{"compound": "AsSe3S2F", "space_group": "P1, triclinic", "method": "rVV10", "average distance from Se to the nearest atom [Å]": 2.261}
{"compound": "Na4Hg4TeSe3", "space_group": "Cm, monoclinic", "method": "r2SCAN", "average distance from Se to the nearest atom [Å]": 2.514, "average distance from Te to the nearest atom [Å]": 2.682}
{"compound": "Cu2GaBTe2Se2", "space_group": "C2, monoclinic", "method": "HSE06", "average distance from Se to the nearest atom [Å]": 2.092, "average distance from Te to the nearest atom [Å]": 2.274}
{"compound": "BaAg2SiSe3S", "space_group": "Cm, monoclinic", "method": "HSE06", "average distance from Se to the nearest atom [Å]": 2.276, "average distance from S to the nearest atom [Å]": 2.121}
{"compound": "Ba2CaB2Se5S", "space_group": "P1, triclinic", "method": "HSE06", "average distance from Se to the nearest atom [Å]": 1.946}
{"compound": "AsSe2S3F", "space_group": "P1, triclinic", "method": "rVV10", "average distance from Se to the nearest atom [Å]": 2.265}
{"compound": "Sb3GaSe4Te2", "space_group": "Cm, monoclinic", "method": "rVV10", "average distance from Se to the nearest atom [Å]": 2.612}
{"compound": "YHSe2", "space_group": "P2_1/m, monoclinic", "method": "HSE06+D3", "average distance from Se to the nearest atom [Å]": 2.143}
{"compound": "Sb2Se3S", "space_group": "Cm", "method": "r²SCAN+D3(BJ)", "average distance from Se to the nearest atom [Å]": 2.442, "average distance from S to the nearest atom [Å]": 2.447}
{"compound": "ZnC4H4SeS3", "space_group": "P1, triclinic", "method": "r2SCAN", "average distance from Se to the nearest atom [Å]": 1.840}
{"compound": "Au2P2Se3S", "space_group": "P1, triclinic", "method": "r²SCAN+D3(BJ)", "average distance from Se to the nearest atom [Å]": 2.162}
{"compound": "Zr2Te3SeCl4", "space_group": "Cm, monoclinic", "method": "r²SCAN+D3(BJ)", "average distance from Se to the nearest atom [Å]": 2.519, "average distance from Te to the nearest atom [Å]": 2.634}
{"compound": "ZnPSeS2", "space_group": "P-1, triclinic", "method": "HSE06+D3", "average distance from Se to the nearest atom [Å]": 2.182}
{"compound": "Sr2Lu2Cu2SeS5", "space_group": "Cm, monoclinic", "method": "HSE06", "average distance from Se to the nearest atom [Å]": 2.446, "average distance from S to the nearest atom [Å]": 2.350}
{"compound": "CaC2N2SeS", "space_group": "P-1, triclinic", "method": "HSE06", "average distance from Se to the nearest atom [Å]": 1.775}
{"compound": "Ag2GaBTe2Se2", "space_group": "C2", "method": "PBEsol", "average distance from Se to the nearest atom [Å]": 2.069, "average distance from Te to the nearest atom [Å]": 2.275}
{"compound": "Ag2Sb2SeS5", "space_group": "Cm, monoclinic", "method": "r2SCAN", "average distance from Se to the nearest atom [Å]": 2.237, "average distance from S to the nearest atom [Å]": 2.311}
{"compound": "SbSe2", "space_group": "C2/m, monoclinic", "method": "r²SCAN+D3(BJ)", "average distance from Se to the nearest atom [Å]": 2.478}
{"compound": "CsNa2SbSe3S", "space_group": "Cm", "method": "r2SCAN", "average distance from Se to the nearest atom [Å]": 2.486, "average distance from S to the nearest atom [Å]": 2.349}
{"compound": "KSnSe2S", "space_group": "P-1, triclinic", "method": "r2SCAN", "average distance from Se to the nearest atom [Å]": 2.550}
{"compound": "Ba2Cu2HfSe5", "space_group": "C2/m", "method": "r2SCAN", "average distance from Se to the nearest atom [Å]": 2.427}
{"compound": "K2HSeI", "space_group": "P2_1/m, monoclinic", "method": "r2SCAN", "average distance from Se to the nearest atom [Å]": 1.470}